DFT results

In the lab, unstrained CsCl (CsCl type, Pm-3m) shows a band gap of 8.3 eV (mostly low-temperature values).
Task: estimate the MS2 result for CsCl (Pm-3m) (-3% biaxial strain in the (110) plane).
Answer: calculated smallest direct gap 5.749 eV